DFT results

crystal & functional & result \\
\hline
cubic BN(110)/Sr$_3$SiO$_5$(101) junction & r²SCAN+rVV10 with HSE06 band edges & valence-band offset (BN minus Sr$_3$SiO$_5$) 0.0468 eV; conduction-band offset (BN minus Sr$_3$SiO$_5$) 0.227 eV \\
Fm-3m MgS(100) on Cmc21 BaZnF4(110) & r²SCAN+rVV10 with HSE06 band edges & valence-band offset (MgS minus BaZnF$_4$) 3.55 eV; conduction-band offset (MgS minus BaZnF$_4$) 0.221 eV \\
Pb$_2$ZrTiO$_6$(110) [perovskite (100)]/SrTiO$_3$(110) junction & r²SCAN+rVV10 with HSE06 band edges & valence-band offset (Pb$_2$ZrTiO$_6$ minus SrTiO$_3$) 1.07 eV \\
TlBr(100)/Cu$_2$ZnSnS$_4$(001) junction, coincidence cell 2 & r²SCAN+rVV10 with HSE06 band edges & valence-band offset (TlBr minus Cu$_2$ZnSnS$_4$) -0.627 eV; conduction-band offset (TlBr minus Cu$_2$ZnSnS$_4$) -0.106 eV \\